DFT results

Within r²SCAN, the neutral point defect H$_{i}$ in triclinic Al1 As2 B1 [P1] (24-atom host supercell, chemical potentials taken from the elemental phases) is found to have a formation energy E$_f$ of 1.47 eV. Within GGA-PBEsol, rhombohedral Cd1 Te4 Zn3 [R3m] is found to have a V/N of 29.4 Å³/atom. Within HSE, a trigonal Li1 Na1 Te2 Zn1(11$\bar{2}$0) slab [P3m1] (11.0 Å thick layer) is found to have a valence band maximum below the vacuum level of 5.41 eV. Within WC, Co substituting for Cu in AgCu2PSe4 [I-42m] (1 in 8) is found to have a total spin moment per cell of 2.074 μB and a maximum site-projected spin moment of 1.669 μB. monoclinic Ag1 In1 Te3 Zn1 [Cm] was studied in PET-OMat-S (machine-learned potential), where its formation energy equals -0.35 eV/atom. Within HISS, an orthorhombic Cd1 Mg1 Te3 Zn1(010) slab [Imm2] (11.2 Å thick layer) is found to have an EA of 3.30 eV. Within LDA, monoclinic N5 Sc6 [C2/m] (remark: doubtful: it includes the strain energy of another functional's geometry) is found to have a formation energy of -2.15 eV/atom. an orthorhombic Cu3 Ni1(001) slab [Pmmn] (8.6 Å thick layer) was studied in HSE, where its work function φ equals 4.71 eV.